Calculated properties

LAK on r2SCAN geometries run on low-density amorphous InGaZnO₄ (5.24 g/cm³), O atom (bonded to 3 In and 1 Ga; 3.60 Å from the defect) at interstitial H (charge -1; as a hydroxyl; nearest metals Zn at 2.4 Å, In at 2.7 Å, Zn at 2.8 Å, In at 2.9 Å and In at 2.9 Å) (remark: such values missed their lab check; a learned potential made the glass; it may ionize in a larger cell; metals trap two of the electrons, and in HSE06 such forms are almost never as stable as charge +1) finished: electric quadrupole coupling constant C_Q of the O-17 nucleus = -2.52 MHz
transition-state theory on r2SCAN+rVV10 run on a-SiO₂ with a surface OH coverage of 4.1 per nm², tricarbonyl(cycloheptatriene)molybdenum adsorbed on a full inhibitor layer of trimethoxy(propyl)silane (bound by Si(nPr)(OMe)3 + H* → SiC5H13O2* + CH4O; 2.8 per nm²), in-plane cell area 1.45 nm² (remark: not checked against measurements; one patch of a glass that a learned potential made; the slab has a lower form; with estimated vibrations) finished: log10 of the molecular desorption rate constant in s⁻¹ at 150 °C = 12.1
r2SCAN on r2SCAN+rVV10 geometries run on Ru(0001) (clean surface), C atom (in C3H9Si; bonded to 3 H and Si, and to Ru of the surface; one of 2 alike) of reacted SiMe3Cl (split into C3H9Si (on Ru) and Cl (on Ru)), surface concentration Γ = 0.99 nm⁻² (remark: other products may be lower) finished: initial-state Bader charge of C (no core hole) = -0.76 e, net Bader charge of the core-ionized carbon atom, core-hole charge included = -1.39 e, gain in QTAIM electron population of the adsorbate due to the core hole (exaggerates the charge transfer) = 0.61